Computed values

Q: What does r²SCAN give for the (010) O5SiZn2 surface (Imm2, #44)?
A: The surface energy is 1.0 J m-2.

Q: What does r²SCAN give for the (010) Bi2MgO5 surface (Pbca, #61)?
A: The surface energy is 0.6 J m-2.

Q: What does r2SCAN+rVV10 give for the (110) B4MoY surface (Pbam, #55)?
A: The surface energy is 3.0 J m-2.

Q: What does r²SCAN give for the (100) Co16Ge7Zr6 surface (Fm-3m, #225)?
A: The surface energy is 2.0 J m-2.

Q: What does r2SCAN+D4 give for the (01-15) Sb8Te3 surface (R-3m, #166)?
A: The surface energy is 0.4 J m-2.

Task: estimate the r2SCAN+rVV10 result for the (0001) Al2Mg2SSe4 surface (P3m1, #156).
Answer: surface energy 0.1 J m-2

Q: What does r²SCAN give for the (102) HfSiW surface (Pnma, #62)?
A: The surface energy is 2.8 J m-2.

Q: What does r²SCAN give for the (111) alpha-As2BaZn2 surface (Pnma, #62)?
A: The surface energy is 0.7 J m-2.